Simulation summary

Calculations on HfZrC2 (P4/mmm, no. 123) with GGA-PBE (remark: doubtful: it includes the strain energy of another functional's geometry) yield an excess enthalpy over a mechanical mixture of Fm-3m ZrC and Fm-3m HfC of 0.882 meV per atom.
Calculations on Hf3ZrC4 (Pm-3m, no. 221) with GGA-PBE (remark: doubtful: it includes the strain energy of another functional's geometry) yield an excess enthalpy over a mechanical mixture of Fm-3m ZrC and Fm-3m HfC of 0.613 meV per atom.